Relaxed structures from a DFT study of interstitial H in amorphous In-Nb oxide (In:Nb = 5:1)

They can include metastable forms and reference structures, such as a clean host or a free molecule. Learned potentials proposed many of the starting structures, and made any amorphous part.

A periodic cell (HIn50Nb10O100, charge -1), relaxed in r2SCAN:
161
Lattice="12.9626 0 0 0 12.9626 0 0 0 12.9626" pbc="T T T"
O 8.675 11.081 0.001
O 8.302 8.031 0.057
O 3.013 1.977 0.245
O 7.25 5.295 0.347
O 3.424 9.923 0.297
In 4.399 3.612 0.427
O 10.726 3.5 0.509
In 5.055 11.447 0.516
In 2.19 5.975 0.735
O 5.419 7.682 0.666
O 0.671 4.322 0.818
In 9.534 9.44 1.11
Nb 9.463 12.679 1.078
In 9.138 4.599 1.176
O 12.931 9.872 1.273
In 1.694 11.054 1.254
In 12.614 7.795 1.581
In 7.182 7.257 1.683
O 3.555 12.352 1.784
O 5.223 2.242 1.932
O 3.592 4.821 1.895
O 10.52 0.887 2.011
O 8.067 3.028 2.231
O 1.563 7.245 2.234
O 10.126 11.191 2.204
O 11.701 5.951 2.28
O 5.717 10.648 2.279
O 7.802 12.503 2.267
In 3.247 1.351 2.39
O 8.725 6.097 2.511
O 10.802 8.5 2.518
O 7.914 9.294 2.461
O 1.295 2.019 2.78
In 12.93 4.408 2.807
O 0.195 12.136 2.79
In 12.349 1.067 2.981
In 11.871 10.375 3.053
Nb 6.579 2.651 3.197
O 2.232 10.434 3.229
Nb 7.447 10.949 3.228
O 6.201 7.545 3.502
O 11.725 2.921 3.587
In 4.196 11.143 3.629
In 10.319 6.739 3.726
O 5.87 4.267 3.919
In 2.138 8.362 3.944
In 3.664 4.799 4.064
O 0.145 8.942 4.082
O 3.651 2.518 4.269
O 1.39 4.601 4.312
O 3.569 6.883 4.336
O 6.429 1.226 4.417
O 3.255 12.794 4.544
O 6.132 11.408 4.635
In 1.271 11.948 4.596
O 4.018 9.351 4.73
O 8.582 10.473 4.79
In 1.657 2.473 4.9
In 10.275 3.337 4.937
Nb 5.216 7.892 4.942
O 8.217 3.169 5.005
O 11.118 5.196 5.034
O 9.434 0.175 5.061
O 0.216 0.854 5.094
O 11.444 10.896 5.141
O 8.624 6.468 5.28
In 7.206 5.027 5.389
O 10.743 7.907 5.544
In 4.582 1.019 5.699
O 5.558 6.29 5.9
Nb 9.868 11.577 5.936
In 8.629 8.441 6.004
In 12.502 8.927 6.023
O 6.544 8.89 6.137
In 8.004 1.343 6.154
O 3.212 4.715 6.249
O 1.308 7.634 6.301
In 1.214 5.368 6.387
O 1.196 11.104 6.44
O 10.495 2.25 6.683
O 0.969 3.153 6.749
In 6.514 10.929 6.654
O 6.034 1.899 6.893
In 10.664 6.125 6.865
In 12.441 1.63 6.968
O 2.996 1.216 7.091
O 9.21 10.103 7.188
O 7.987 12.379 7.159
O 4.84 12.162 7.255
O 6.771 4.508 7.41
O 4.058 8.972 7.44
O 10.826 12.327 7.504
In 4.696 5.382 7.559
O 12.556 5.737 7.653
In 2.665 12.147 7.724
O 9.222 7.413 7.839
O 12.007 9.39 8
O 9.697 4.75 8.117
In 2.121 8.287 8.132
In 12.679 11.349 8.134
O 0.628 0.33 8.159
O 8.183 1.891 8.332
In 2.494 2.769 8.391
O 6.323 7.052 8.537
Nb 6.304 2.756 8.576
O 4.513 3.529 8.624
In 8.021 5.835 8.66
O 3.721 6.802 8.696
In 10.038 2.837 8.817
Nb 5.264 8.545 8.758
O 6.235 10.247 8.795
O 1.791 10.327 8.778
O 12.216 2.79 8.901
In 10.011 9.101 8.875
In 9.174 12.649 9.018
O 1.877 4.565 9.206
In 5.504 12.235 9.329
In 12.773 4.812 9.531
O 5.724 1.394 9.798
O 1.306 7.258 9.77
O 3.454 12.234 9.849
O 7.102 3.959 9.868
O 10.454 1.023 10.029
In 12.798 1.076 10.069
O 9.879 10.903 10.05
O 10.875 7.539 10.208
O 12.726 11.949 10.224
O 8.386 8.677 10.342
O 7.407 12.383 10.327
O 2 1.86 10.406
O 4.436 8.698 10.423
In 2.954 5.97 10.459
In 1.67 10.964 10.727
O 8.153 6.077 10.782
O 9.579 3.39 10.873
In 12.777 7.868 11.014
H 9.597 4.33 11.094
O 5.172 5.802 11.203
In 7.787 10.456 11.21
Nb 6.689 4.933 11.532
O 0.226 9.758 11.524
In 3.267 0.597 11.557
Nb 9.411 7.472 11.568
In 11.389 10.922 11.595
In 6.848 1.194 11.657
O 12.587 2.036 11.904
In 10.483 1.858 12.116
O 6.006 3.145 12.134
O 2.839 4.563 12.091
O 5.882 10.082 12.09
O 5.191 0.077 12.197
O 3.014 7.308 12.215
In 1.412 2.992 12.263
O 10.638 8.997 12.32
Nb 4.437 8.584 12.414
O 1.936 12.145 12.388
In 11.96 4.937 12.462
O 10.122 5.997 12.557
O 0.129 6.777 12.741
O 10.9 12.613 12.681
O 8.553 1.072 12.788

A periodic cell (HIn50Nb10O100, charge -1), relaxed in HSE06:
161
Lattice="12.9626 0 0 0 12.9626 0 0 0 12.9626" pbc="T T T"
O 8.686 11.075 0.003
O 8.32 8.037 0.066
O 3 1.975 0.242
O 7.257 5.29 0.326
O 3.44 9.9 0.332
In 4.38 3.606 0.419
O 10.682 3.518 0.463
In 5.029 11.45 0.513
O 5.449 7.685 0.641
In 2.171 5.961 0.735
O 0.637 4.317 0.806
In 9.55 9.438 1.131
Nb 9.523 12.653 1.051
In 9.113 4.599 1.161
O 0.045 9.833 1.323
In 1.723 11.051 1.271
In 12.601 7.776 1.556
In 7.196 7.272 1.678
O 3.546 12.37 1.783
O 3.573 4.813 1.887
O 10.567 0.869 1.965
O 5.202 2.274 1.955
O 10.28 11.19 2.085
O 1.544 7.236 2.222
O 8.027 3.059 2.251
O 11.708 5.961 2.308
O 5.724 10.716 2.28
O 7.92 12.452 2.317
In 3.243 1.359 2.39
O 8.742 6.115 2.472
O 10.832 8.501 2.541
O 7.921 9.322 2.461
O 1.292 2.015 2.757
In 12.9 4.397 2.792
O 0.223 12.13 2.827
In 12.364 1.052 2.982
In 11.924 10.354 3.073
Nb 6.551 2.683 3.213
O 2.275 10.454 3.235
Nb 7.435 10.95 3.249
O 6.181 7.547 3.47
O 11.717 2.901 3.576
In 4.218 11.164 3.647
In 10.305 6.724 3.726
In 2.173 8.391 3.868
O 5.854 4.28 3.95
In 3.643 4.827 4.05
O 0.221 9.009 4.172
O 3.619 2.534 4.276
O 1.35 4.611 4.304
O 3.569 6.909 4.304
O 6.396 1.254 4.407
O 3.273 12.806 4.546
In 1.3 11.964 4.619
O 4.05 9.352 4.715
O 6.138 11.428 4.65
O 8.598 10.499 4.768
In 1.626 2.515 4.859
In 10.257 3.282 4.926
Nb 5.23 7.892 4.917
O 8.202 3.165 5.023
O 11.028 5.161 5.027
O 9.42 0.191 5.112
O 0.246 0.88 5.091
O 11.409 10.912 5.126
O 8.577 6.499 5.236
In 7.204 5.03 5.414
O 10.756 7.861 5.548
In 4.533 1.059 5.716
O 5.553 6.316 5.9
Nb 9.863 11.576 5.936
In 8.633 8.428 6.008
In 7.929 1.311 6.132
O 6.559 8.91 6.06
In 12.504 8.856 6.06
O 3.21 4.773 6.211
In 1.216 5.367 6.404
O 1.281 7.592 6.399
O 1.231 11.172 6.472
O 10.577 2.269 6.681
In 6.49 10.916 6.66
O 1.034 3.158 6.753
O 5.997 1.902 6.894
In 10.655 6.083 6.862
In 12.503 1.67 6.971
O 3.013 1.194 7.166
O 9.206 10.082 7.164
O 7.959 12.364 7.185
O 4.84 12.146 7.275
O 6.744 4.541 7.425
In 4.679 5.382 7.541
O 4.061 8.95 7.472
O 10.801 12.278 7.51
O 12.534 5.672 7.65
O 9.237 7.399 7.83
In 2.686 12.14 7.763
O 11.999 9.412 7.989
O 9.656 4.742 8.099
In 12.678 11.362 8.111
O 0.599 0.343 8.177
O 8.161 1.955 8.249
In 2.142 8.282 8.168
In 2.514 2.754 8.434
O 6.365 7.117 8.53
Nb 6.317 2.766 8.567
O 4.522 3.524 8.594
In 8.017 5.85 8.676
O 3.754 6.779 8.731
In 10.039 2.827 8.764
Nb 5.255 8.537 8.791
O 6.207 10.227 8.791
O 1.799 10.323 8.802
O 12.22 2.789 8.911
In 10.002 9.095 8.862
In 9.172 12.606 9.013
O 1.887 4.553 9.223
In 5.517 12.244 9.318
In 12.784 4.78 9.533
O 5.784 1.406 9.792
O 1.33 7.265 9.8
O 7.085 3.956 9.877
O 3.479 12.241 9.86
O 10.418 1.023 9.981
O 9.875 10.881 10.035
In 12.768 1.069 10.066
O 10.868 7.571 10.22
O 12.708 11.946 10.212
O 7.399 12.355 10.329
O 1.994 1.847 10.429
O 8.391 8.686 10.363
In 2.956 5.961 10.478
O 4.453 8.671 10.461
In 1.621 10.963 10.729
O 9.604 3.386 10.816
O 8.146 6.081 10.788
H 9.585 4.32 11.044
In 12.773 7.856 11.008
O 5.172 5.769 11.214
In 7.769 10.445 11.241
Nb 6.687 4.927 11.53
O 0.183 9.752 11.509
In 3.256 0.579 11.567
Nb 9.411 7.486 11.576
In 11.358 10.906 11.567
In 6.843 1.188 11.675
O 12.565 2.039 11.885
In 10.456 1.867 12.08
O 2.814 4.553 12.1
O 5.866 10.091 12.109
O 5.181 0.098 12.22
O 6.006 3.151 12.152
O 3.032 7.293 12.247
In 1.394 2.978 12.271
O 10.628 8.997 12.338
In 11.942 4.932 12.424
Nb 4.437 8.577 12.432
O 1.956 12.105 12.386
O 10.132 6.02 12.533
O 10.887 12.623 12.61
O 0.112 6.767 12.73
O 8.558 1.057 12.781
